DFT results

gaseous ZnCl(OtBu) (name: (tert-butoxo)chlorozinc) was studied in ωB97X-D3(BJ), where its zero-point energy equals 3.462 eV.